* InGaZnO$_{4}$ (amorphous, 6.9 surface OH per nm²), surface Ga atom (bonded to 4 O, and to N of the adsorbate; 0.6 Å below the adsorbate-free surface's top heavy atom) beside intact adsorbed Ta(NMe2)5, surface concentration Γ = 0.86 nm⁻²: r2SCAN+rVV10 (remark: one small patch, and a learned potential made the glass; the surface is metastable, as it has a lower form; at best metastable, as a reacted form is lower) distance from Ga to its nearest bonded O neighbour 1.89 Å, maximum Ga–O bond length 1.99 Å, distance from surface Ga to the bonded N atom of the adsorbate 2.05 Å